| formula | space group | system | method | remark | energy of formation [eV] |
|---|---|---|---|---|---|
| Rh6PtGa | C2/m | neutral Pt vacancy, 32-atom cell, from the pure elements | vdW-DF2 | doubtful: it includes the strain energy of another functional's geometry | -0.28 |
| AgIn$_2$Sr | Cmcm | neutral silver vacancy, 32-atom supercell, referenced to the pure elements | PET-OMat-S (machine-learned potential) | - | 0.74 |
| artroeite (AlF$_3$H$_2$O$_2$Pb) | - | neutral fluorine interstitial, 36-atom supercell, referenced to the pure elements | HSE06 hybrid DFT | - | 0.32 |
| Ge$_4$Si$_5$Sn$_3$ | Pm | neutral germanium-on-silicon antisite (site 3 of 5), 24-atom supercell, referenced to the pure elements | HSE06 hybrid DFT | doubtful: it includes the strain energy of another functional's geometry | -0.08 |
| CaMg4Au2 | P42/mnm | neutral Mg vacancy, 28-atom cell, from the pure elements | GGA-PBEsol | - | 1.29 |
| LaAuS2 | Pc | neutral S interstitial, 32-atom cell, from the pure elements | r2SCAN meta-GGA | - | 0.08 |
| TaW4Mo | P-3m1 | neutral Ta-on-W antisite (next to 3 Mo and 5 W), 36-atom cell, from the pure elements | GGA-PBEsol | doubtful | -0.37 |
| NbTa$_8$ | I4/mmm | neutral interstitial oxygen, 27-atom supercell, Nb-rich conditions | MACE-MPA-0 (machine-learned potential) | - | -2.80 |
| Hf$_2$Se$_4$TaTe$_2$ | P3m1 | neutral tantalum vacancy, 36-atom supercell, referenced to the pure elements | r2SCAN meta-GGA | doubtful: it includes the strain energy of another functional's geometry | 1.72 |
| Al$_7$Cu$_2$NiPt$_2$ | Cm | neutral copper vacancy (next to 5 Al and 3 Ni), 36-atom supercell, referenced to the pure elements | GGA-PBEsol | doubtful | 0.52 |
| Pt$_2$S$_7$Sn$_2$Te | Cm | neutral platinum-on-sulfur antisite (site 5 of 5), 24-atom supercell, referenced to the pure elements | SCAN | doubtful: it includes the strain energy of another functional's geometry | 1.81 |
| FeSO4 | Pnma | neutral Li interstitial, 48-atom cell, from the pure elements | r²SCAN+rVV10 | doubtful: it includes the strain energy of another functional's geometry | -0.83 |
| K$_2$O$_6$RuSc | Fm-3m | neutral scandium-on-ruthenium antisite, 40-atom supercell, referenced to the pure elements | HSE06 hybrid DFT | doubtful: it includes the strain energy of another functional's geometry | -0.71 |
| Y3Sc2 | R-3m | neutral Y-on-Sc antisite, 35-atom cell, Y-rich | MACE-MPA-0 (machine-learned potential) | - | 0.10 |
| Cs2NaMnH6 | P-3m1 | neutral Mn vacancy, 60-atom cell, from the pure elements | r²SCAN+rVV10 | - | 1.92 |
| Fe2Pt | Pnma | neutral Pt-on-Fe antisite (site 2 of 2), 24-atom cell, Pt-rich | r2SCAN meta-GGA | - | -0.76 |